1. Hf2SSe2Te in Cm: r²SCAN+rVV10 calculated electronic band gap 0.00 eV
2. B2 Fe1 Ni1 in Amm2, +0.5% biaxial strain parallel to (001): PBEsol calculated electronic band gap 0.00 eV
3. Ag1 K1 O1 in I4/mmm: HSEsol calculated electronic band gap 2.90 eV
4. w-aluminum nitride: GW (G₀W₀@PBE) calculated electronic band gap 5.84 eV [lab value: band gap = 6.28 eV (hexagonal, 0 K)]